formula & system & theory & remark & result \\
\hline
m-HfO2(-111) surface with mixed hydroxylation, 2.3 bridging and 2.3 terminal OH per nm² & reaction O-H* + (O)2Hf(NEtMe)2* → (O)3Hf(NEtMe)* + HNEtMe (later ligand exchange; following O-H* + Hf(NEtMe)4 → O-Hf(NEtMe)3* + HNEtMe and then O-H* + O-Hf(NEtMe)3* → (O)2Hf(NEtMe)2* + HNEtMe; the grafted Hf is bonded to three O of the surface), 1.31 nm² supercell & rev-vdW-DF2//r2SCAN+rVV10 & r2SCAN+rVV10 missed its lab check on barriers; a lower path may exist; the path ends above the lowest product, and the step's own rise may be far lower & overall barrier (largest rise from any state to a later one, desorption included) 2.25 eV \\
4H-silicon carbide & (O_C + Si_C) complex, global-minimum configuration found for each charge state & HSE06 & not checked against measurements & lowest principal value of the elastic dipole (positive if it expands the crystal) (charge +2, Fermi level at the valence band top) 11.5 eV; middle principal value of the elastic dipole (positive if it expands the crystal) (charge +2, Fermi level at the valence band top) 22.8 eV; highest principal value of the elastic dipole (positive if it expands the crystal) (charge +2, Fermi level at the valence band top) 30.7 eV \\
Si-O bond-breaking step in wet etching of low-k SiCOH (modeled by the Si(CH3)(OH)2-OSiH3 cluster) by HF in water & with 4 extra explicit water molecules and 1 M etchant, via an associative route & ωB97M-V/SMD//B3LYP-D4 & this method missed its lab check; the change with temperature is unreliable & Gibbs energy barrier at 80 °C (largest rise from the reactants or any minimum reached first) 78.0 kJ/mol; log10 of the Eyring rate per bond in s⁻¹ (80 °C, 1 mol/L of etchant) 1.3 \\
α-cristobalite SiO2(101) with 4.9 single silanols per nm² & reaction O-SiH(NMe2)2* + OH → O-SiH(NMe2)(OH)* + NMe2 (ligand's substitution by a radical; following O-H* + SiH(NMe2)3 → O-SiH(NMe2)2* + HNMe2; the grafted Si is bonded to one O of the surface), 1.63 nm² cell & transition-state theory on RPBE//r2SCAN+rVV10 & not checked against measurements; a higher saddle may lie on the way; an electron probably moves, or a bond changes, on adsorption; the surface has already gained unpaired spins & log10 of the rate constant of crossing the barrier in s⁻¹ (from the adsorbed state, 100 °C) 10.2; log10 of the rate constant of crossing the barrier in s⁻¹ (from the adsorbed state, 200 °C) 10.8; log10 of the rate constant of crossing the barrier in s⁻¹ (from the adsorbed state, 300 °C) 11.2; log10 of the rate constant of crossing the barrier in s⁻¹ (from the adsorbed state, 400 °C) 11.5 \\